DFT results

BaCaO6SrW (space group Cm, monoclinic) was studied in r2SCAN (remark: signs depend on the cell's orientation), where its second harmonic generation (SHG) coefficient d33 equals -1.01 pm/V, its second harmonic generation (SHG) coefficient d12 equals 0.90 pm/V, its second harmonic generation (SHG) coefficient d31 equals 0.66 pm/V, its second harmonic generation (SHG) coefficient d13 equals -0.47 pm/V, its second harmonic generation (SHG) coefficient d32 equals 0.36 pm/V and its second harmonic generation (SHG) coefficient d11 equals -0.24 pm/V.

Within r2SCAN, Y2Zr8O19 (space group P-4m2) (remark: signs depend on the cell's orientation) is found to have a second harmonic generation (SHG) coefficient d31 of 1.09 pm/V.

Within r2SCAN, BaAg2SnTeS3 (space group P1) (remark: signs depend on the cell's orientation) is found to have a second harmonic generation (SHG) coefficient d33 of -6.67 pm/V, a second harmonic generation (SHG) coefficient d14 of -5.13 pm/V, a second harmonic generation (SHG) coefficient d16 of -1.04 pm/V and a second harmonic generation (SHG) coefficient d11 of 0.27 pm/V.

BaSrMgSbP (space group Cmc21) was studied in r2SCAN (remark: signs depend on the cell's orientation), where its second harmonic generation (SHG) coefficient d33 equals -30.7 pm/V, its second harmonic generation (SHG) coefficient d31 equals 0.48 pm/V and its second harmonic generation (SHG) coefficient d32 equals 0.36 pm/V.

Within r2SCAN, AgInSnTe4 (space group I-4, tetragonal) (remark: signs depend on the cell's orientation) is found to have a second harmonic generation (SHG) coefficient d14 of 204 pm/V and a second harmonic generation (SHG) coefficient d31 of -104 pm/V.

Within r2SCAN, ZnGa2Se2S2 (space group C2) (remark: signs depend on the cell's orientation) is found to have a second harmonic generation (SHG) coefficient d16 of 24.5 pm/V, a second harmonic generation (SHG) coefficient d23 of -24.0 pm/V, a second harmonic generation (SHG) coefficient d22 of 1.82 pm/V and a second harmonic generation (SHG) coefficient d14 of 1.11 pm/V.

ordered WSe1.5S0.5 (space group P-6m2, hexagonal) was studied in r2SCAN (remark: signs depend on the cell's orientation), where its second harmonic generation (SHG) coefficient d22 equals -8.41 pm/V.

Within r2SCAN, Ga5P3STe2 (space group Pmm2, orthorhombic) (remark: signs depend on the cell's orientation) is found to have a second harmonic generation (SHG) coefficient d32 of 71.1 pm/V, a second harmonic generation (SHG) coefficient d31 of -55.5 pm/V and a second harmonic generation (SHG) coefficient d33 of -9.11 pm/V.

Ba3O9TiWZn (space group P63mc, hexagonal) was studied in r2SCAN (remark: signs depend on the cell's orientation), where its second harmonic generation (SHG) coefficient d33 equals -1.94 pm/V and its second harmonic generation (SHG) coefficient d31 equals 1.04 pm/V.

Within r2SCAN, sodalite-type Al6O16SSr4 (space group I-43m, cubic) (remark: signs depend on the cell's orientation) is found to have a second harmonic generation (SHG) coefficient d14 of -0.22 pm/V.

CuInSiSe4 (space group I-4) was studied in r2SCAN (remark: signs depend on the cell's orientation), where its second harmonic generation (SHG) coefficient d31 equals 49.4 pm/V and its second harmonic generation (SHG) coefficient d14 equals 26.1 pm/V.

Within r2SCAN, Ag3PtF7 (space group Cm) (remark: signs depend on the cell's orientation) is found to have a second harmonic generation (SHG) coefficient d13 of -10.6 pm/V, a second harmonic generation (SHG) coefficient d11 of -6.55 pm/V, a second harmonic generation (SHG) coefficient d33 of 4.82 pm/V, a second harmonic generation (SHG) coefficient d31 of 4.49 pm/V, a second harmonic generation (SHG) coefficient d32 of -0.94 pm/V and a second harmonic generation (SHG) coefficient d12 of -0.13 pm/V.

BiGeSbO6 (space group P312) was studied in r2SCAN (remark: signs depend on the cell's orientation), where its second harmonic generation (SHG) coefficient d22 equals -0.69 pm/V.

BaP2SrZn (space group Cmc21, orthorhombic) was studied in r2SCAN (remark: signs depend on the cell's orientation), where its second harmonic generation (SHG) coefficient d32 equals -9.90 pm/V, its second harmonic generation (SHG) coefficient d33 equals -7.02 pm/V and its second harmonic generation (SHG) coefficient d31 equals 2.19 pm/V.

CaZrV2O8 (space group I-4m2) was studied in r2SCAN (remark: signs depend on the cell's orientation), where its second harmonic generation (SHG) coefficient d31 equals -3.54 pm/V.

Within r2SCAN, Cu3S2TaTe2 (space group Cmm2, orthorhombic) (remark: signs depend on the cell's orientation) is found to have a second harmonic generation (SHG) coefficient d31 of 23.3 pm/V, a second harmonic generation (SHG) coefficient d33 of -20.5 pm/V and a second harmonic generation (SHG) coefficient d32 of -4.43 pm/V.